1. cuprite red copper oxide, substitutional Ga impurity at the Cu site: r2SCAN with HSE06 band edges (remark: not converged with the cell's size; spin-orbit coupling matters here, and is left out; a charge may not be stable) double donor level (+1/+2) above Ev 0.24 eV, double donor level (+1/+2) below Ec 1.79 eV
2. InGaZnO4 in the amorphous phase, 96 O atoms, quenched structure 8, no defects: LAK on r2SCAN geometries (remark: such values missed their lab check; a learned potential made the glass) overall mean magnitude of the ¹⁷O NMR quadrupolar coupling C_Q 3.38 MHz, magnitude of the ¹⁷O quadrupole coupling constant C_Q averaged over the 48 atoms with 3 metal nearest neighbors 4.29 MHz, magnitude of the ¹⁷O quadrupole coupling constant C_Q averaged over the 47 atoms with 4 metal nearest neighbors 2.41 MHz
3. substrate-free HfO2 film with a thickness of 6 cation layers, cut parallel to the (010) plane of the polar Pca21 crystal, polar c axis, 2×1 supercell, clean surfaces: r2SCAN+rVV10 (remark: this method missed its lab check) cation interlayer relaxation Δd_1,2 vs. bulk (counted from the higher-E_vac surface) 4.3 %, cation interlayer relaxation Δd_2,3 vs. bulk (counted from the higher-E_vac surface) -0.7 %, cation interlayer relaxation Δd_3,4 vs. bulk (counted from the higher-E_vac surface) 0.3 %, cation interlayer relaxation Δd_4,5 vs. bulk (counted from the higher-E_vac surface) -0.7 %, cation interlayer relaxation Δd_5,6 vs. bulk (counted from the higher-E_vac surface) 4.4 %
4. the reaction NH3* → NH2* + H* on Mo(110) precovered with 1.7 PhEt per nm², 1.75 nm² cell, PhEt: ethylbenzene: rev-vdW-DF2 (remark: the search may have missed a lower arrangement of the layer) nitrogen-hydrogen distance in the activated complex (bond being broken) 1.32 angstrom, imaginary frequency of the transition state (magnitude, rigid slab) 1277 cm-1, net Bader charge on the adsorbate in the activated complex -0.35 e, change in forward activation energy on including zero-point energy -0.19 eV
5. Pt2Al3 (space group No. 164), Pt self-interstitial: RPBE + transition-state theory with r2SCAN vibrations (remark: the same calculation in r2SCAN missed its lab check on diffusion in compounds; a lower path may exist) log10 of the defect diffusion coefficient along the c axis in cm²/s at 300 °C -25.4
6. a-Si3N4 with an areal density of 4.3 per nm² for NH2 and 4.3 per nm² for NH, bis(cyclopentadienyl)dimethylhafnium adsorbed on a full inhibitor layer of acetic acid (bound by AcOH + NH2* → C2H3O2* + NH3; 4.3 per nm²), surface cell area 1.16 nm²: rev-vdW-DF2//r2SCAN+rVV10 (remark: not checked against measurements; one patch of a glass that a learned potential made; the slab has a lower form) adsorption energy for molecular (undissociated) adsorption, negative if favourable -0.75 eV
7. the reaction AlH3I* → AlH2I* + H* on Cu(111): r2SCAN+rVV10//rev-vdW-DF2 (remark: this method puts whole depositions too far uphill; a bond is so stretched that an adsorbate may be little more than its pieces) reaction energy for separately adsorbed reactants and products -0.25 eV
8. pristine RuAl (110) facet, C atom (bonded to 3 H and Si; one of 3 alike) of intact adsorbed SiMe3(NMe2), surface coverage 1.00 nm⁻²: r2SCAN+rVV10 C-H bond distance 1.09 angstrom, C-Si bond distance 1.88 angstrom, vertical distance above the highest heavy atom of the adsorbate-free surface 5.3 angstrom
9. methyl-functionalized amorphous SiO2 (model of SiOCH) with 2.8 Si-CH3/nm² and 1.4 OH/nm², 1-hexene adsorbed, surface cell area 1.45 nm²: ωB97M-V//r2SCAN+rVV10 (remark: not checked against measurements; one patch of a glass that a learned potential made; the slab may have a lower form) adsorption energy for molecular (undissociated) adsorption, negative if favourable -0.70 eV
10. CaCd2 (space group Imma), r2SCAN structure, axes a < b < c: HSE06 + Boltzmann transport with a constant mean free path (remark: not checked against measurements) three-axis average of the transverse orbital MR at a field-mean free path product of 100 T nm 3.4 %, three-axis average of the transverse orbital MR at a field-mean free path product of 1000 T nm 69 %, longitudinal orbital magnetoresistance Δρ/ρ at Bℓ = 100 T nm, averaged over three axes 1.8 %, longitudinal orbital magnetoresistance Δρ/ρ at Bℓ = 1000 T nm, averaged over three axes 30 %
11. ScRuP (space group P-62m), r2SCAN structure: r2SCAN with spin–orbit coupling + Boltzmann transport with a constant mean free path (remark: not checked against measurements) three-axis average of the transverse orbital MR at a field-mean free path product of 100 T nm 0.45 %, three-axis average of the transverse orbital MR at a field-mean free path product of 1000 T nm 31 %, longitudinal orbital magnetoresistance Δρ/ρ at Bℓ = 100 T nm, averaged over three axes 0.32 %, longitudinal orbital magnetoresistance Δρ/ρ at Bℓ = 1000 T nm, averaged over three axes 18 %
12. regular Si–Si bond near the Si(001)/Si4O5N2 interface, 1.0 Å into the Si from interface 1, total charge 0, reaction: Si-Si + HF → Si-F + H-Si: HSE06 (remark: one path at one site in one model; not checked against measurements) initial-state energy, EIS, with the lone neutral site and HF in the gas phase as the energy zero -0.06 eV, TS energy referenced to the separated reactants, neutral site and gas-phase HF 1.44 eV, EFS − E(site⁰) − E(HF, gas) -0.50 eV